DFT results

B2GP-PLYP-D3(BJ)//ωB97X-D3(BJ) gives the gas-phase electron-impact dissociative ionization CrOBr<sub>3</sub> + e⁻ → O⁺ + CrBr<sub>3</sub> + 2e⁻ (remark: not checked against measurements; spin-contaminated) a 0 K thermochemical threshold energy of 17.70 eV.

B2GP-PLYP-D3(BJ)//ωB97X-D3(BJ) gives dissociative ionization of gaseous Cu(C<sub>2</sub>H<sub>4</sub>) to Cu + C<sub>2</sub>H<sub>4</sub>⁺ + 2 e⁻ by electron impact (remark: not checked against measurements) a 0 K thermochemical threshold energy of 10.50 eV.

PBE0-D3(BJ)//ωB97X-D3(BJ) gives dissociative ionization of gaseous PdCl by electron impact to give Pd + Cl⁺ + 2 e⁻ (remark: not checked against measurements) a 0 K thermochemical threshold energy of 15.95 eV.

PBE0-D3(BJ)//ωB97X-D3(BJ) gives the gas-phase dissociative electron attachment e⁻ + LaCl2(SMe) → LaCl2⁻ + SMe (remark: not checked against measurements) a 0 K thermochemical threshold energy of 2.54 eV.

B2GP-PLYP-D3(BJ)//ωB97X-D3(BJ) predicts that the gas-phase electron-impact dissociative ionization TiFCl<sub>2</sub> + e⁻ → F⁺ + TiCl<sub>2</sub> + 2e⁻ (remark: not checked against measurements) has a 0 K thermochemical threshold energy of 23.40 eV.

PBE0-D3(BJ)//ωB97X-D3(BJ) gives the gas-phase dissociative electron attachment e⁻ + GeMe(SiH3) → Ge(SiH3)⁻ + CH3 (remark: not checked against measurements) a 0 K thermochemical threshold energy of 0.91 eV.

PBE0-D3(BJ)//ωB97X-D3(BJ) predicts that the gas-phase dissociative electron attachment e⁻ + TaCl4(NEt2) → TaCl4⁻ + NEt2 (remark: not checked against measurements; a ground state's spin is unsure) has a 0 K thermochemical threshold energy of 1.43 eV.

r²SCAN-D4//ωB97X-D3(BJ) gives the gas-phase dissociative ionization e⁻ + Hf(EtCp)(NMe2)2 → Hf(EtCp)(NMe2) + NMe2⁺ + 2 e⁻ (remark: not checked against measurements; a ground state's spin is unsure; the ion is taken intact, though it has a lower isomer) a 0 K thermochemical threshold energy of 12.55 eV.